Calculated properties

formula	space group	functional	remark	result
Si2N2O (110) [Cmc2_1] with an Al (100) [Fm-3m] overlayer, coincidence cell 4	-	r2SCAN+rVV10 with HSE06 band edges	this method failed a lab check: a barrier's change between two metals on one substrate	electron barrier 3.73 eV; hole barrier 2.92 eV
TbAs (100) [Fm-3m] on CuGaO2 (01-12) [R-3m]	-	r2SCAN+rVV10	this method failed a lab check: work of separation	work of separation 0.970 J/m²
Pnma P2O5(100) on I-42d AgAlTe2(110)	-	r2SCAN+rVV10	-	work of separation 0.0949 J/m²; shortest distance across 2.02 Å; interface dipole -0.951 eV
ordered Ni3Sn0.5Si0.5	P4/mmm, #123	r2SCAN	-	density 9.03 g/cm³; energy above competing phases 15 meV/atom; cohesive energy 4.75 eV/atom; states at Fermi level 0.48 per eV per atom
Au (110) [Fm-3m] on Lu2O3 (110) [Ia-3]	-	r2SCAN+rVV10	this method failed a lab check: work of separation	work of separation 1.17 J/m²
Ir (001)/rock salt-structured BaO (001) interface	-	r2SCAN+rVV10	this method failed a lab check: a work of adhesion's change between two substrates	work of separation 1.38 J/m²; work of adhesion (at most twice the metal's surface energy) 1.38 J/m²; contact angle 128 degrees
Fm-3m CoSi2(111) on Im-3m W(100), fit 3	-	r2SCAN+rVV10	-	work of separation 5.14 J/m²; shortest distance across 2.48 Å; contact potential 0.784 eV
Cd (0001)/thortveitite-structured Sc2Si2O7 (111) interface	-	r2SCAN+rVV10 with HSE06 band edges	-	electron barrier 1.78 eV